formula	space group	system	measured	theory	remark	net moment [μB per atom]
Cu3Au-type MnPt₃	-	-	saturation moment per atom 1.01 μB (Cu3Au type, 0 K, ordered state)	optB86b-vdW	-	1.05
L12 MnNi₃	No. 221	-1% uniaxial strain along [110]	unstrained Ni0.75Mn0.25 (Pm-3m): saturation moment per atom 1.02 μB (atomically ordered)	optB88-vdW	-	1.17
MoF₃ (molybdenum trifluoride)	No. 167	-	-	HSE06 hybrid DFT	not the ground state	0.75
CaMo₂O₄ (calcium molybdenum oxide)	No. 141	-	-	GGA-PBEsol	-	0.00